Calculated properties

At the DFT-PBEsol level, a sheet of TiOBr shows a N(E) within ~0.2 eV of EF of 0.509 states/eV per atom.